DFT results

* DyFe2PaO8 (dysprosium iron protactinium oxide) (I-4m2): r2SCAN+U electron density of states mass 7.2 m_e, effective density of conduction states at 300 K 4.8e+20 per cm³, distance to the next conduction band of its spin 0.09 eV, hole mass 1.5 m_e, hole density of states mass 2.2 m_e, effective density of valence states at 300 K 8.3e+19 per cm³
* AgP3O8 (C2/m): r2SCAN meta-GGA electron density of states mass 0.56 m_e, effective density of conduction states at 300 K 1.1e+19 per cm³, distance to the next conduction band 1.85 eV, hole mass 12 m_e, hole density of states mass 17 m_e, effective density of valence states at 300 K 1.7e+21 per cm³